initially bare GaN(10-10), after replacing 2 N by 3 O at 1.0 places per nm², 0.99 nm² supercell by r²SCAN+rVV10 → ΔE_vac vs. the unmodified surface (referenced to the potential deep in the slab) 0.48 eV
Cl/Si(111), coverage 1.3 Cl nm⁻², adsorbed on the clean 2×2 adatom/rest-atom reconstruction, 1.53 nm² supercell by r²SCAN+rVV10 (remark: this method missed its lab check on level shifts) → ΔE_vac vs. the unmodified surface (referenced to the potential deep in the slab) 0.17 eV